{"formula": "monoclinic InGaAl2P4", "sg": "Pm, No. 6", "case": "Pm configuration, 62% heteroatomic pairs", "xc": "GFN1-xTB (tight binding)", "volume [Å³/atom]": 22.7}
{"formula": "monoclinic MgZn3S2Se2", "sg": "Cm, No. 8", "xc": "GGA-PBEsol", "energy of formation [eV/atom]": -0.85}
{"formula": "tetragonal YFe2Si2", "sg": "I4/mmm, No. 139", "xc": "BLYP", "calculated band gap [eV]": 0.00}
{"formula": "Hg6Si2O7", "sg": "C2/m", "xc": "GGA-PBEsol", "calculated smallest direct gap [eV]": 1.616}
{"formula": "trigonal Al2PAs", "sg": "P3m1, No. 156", "case": "+0.75% isotropic strain within the (0001) plane", "xc": "r²SCAN", "static permittivity": 9.9}
{"formula": "trigonal Mg3SiGe2N6", "sg": "P31c, No. 159", "xc": "PBE+D3(BJ)", "remark": "doubtful: it includes the strain energy of another functional's geometry", "energy relative to the P31m order with 67% unlike pairs [meV/atom]": 2.960}
{"formula": "monoclinic Fe5Ni3", "sg": "C2, No. 5", "xc": "GGA-PBEsol", "shortest distance from Fe to its first shell of neighbours [Å]": 2.399, "longest distance from Fe to its first shell of neighbours [Å]": 2.648}
{"formula": "ReSSe", "case": "two-dimensional (2D) nanosheet", "xc": "MACE-MPA-0 (machine-learned potential)", "lowest optical phonon at the zone centre (negative if imaginary) [cm⁻¹]": 148.7}
{"formula": "trigonal CsRbZrF6", "sg": "P3m1, No. 156", "xc": "GGA-PBEsol", "density [g/cm³]": 4.249, "mean distance to the nearest neighbour [Å]": 2.227, "lattice constant a [Å]": 6.245, "lattice constant c [Å]": 4.901, "mean distance from the Zr site to its 6 nearest neighbours [Å]": 2.013}
{"formula": "Bi2SeTe2", "case": "two-dimensional (2D) nanosheet, +2% in-plane uniaxial strain perpendicular to the shortest lattice vector, other dimensions fixed", "xc": "GGA-PBE", "mean distance to the nearest neighbour [Å]": 3.049, "height between the outermost atoms [Å]": 7.359, "shortest distance from Bi to its first shell of neighbours [Å]": 2.907, "longest distance from Bi to its first shell of neighbours [Å]": 3.289}
{"formula": "InAs", "sg": "Pa-3", "xc": "B3LYP", "remark": "doubtful: the run may have ended in a false, metastable or unconverged electronic or spin state", "calculated smallest direct gap [eV]": 0.524, "experiment": "InAs (zincblende, F-43m): band gap = 0.35 eV (298 K, direct)"}
{"formula": "trigonal Mo3Ru6Ni", "sg": "P3m1, No. 156", "case": "+1.5% [1-100] uniaxial strain", "xc": "PET-OMat-S (machine-learned potential)", "energy relative to the unstrained cell [meV/atom]": 2.133, "uniaxial stress, positive in tension [GPa]": 3.865}